Calculated properties

Sr2Mg2Bi3 in C2/m, #12 by DFT-HSE06 → theoretical electronic band gap 0.47 eV
MnFe2F8 in I-42m by r²SCAN+U → ratio of bulk modulus to shear modulus 3.08, longitudinal sound velocity v_L 6.06 km/s, transverse speed of sound 2.89 km/s, Debye-averaged speed of sound 3.25 km/s, Θ_D 430 K, minimal lattice thermal conductivity (k_min) 1.3 W/(m K)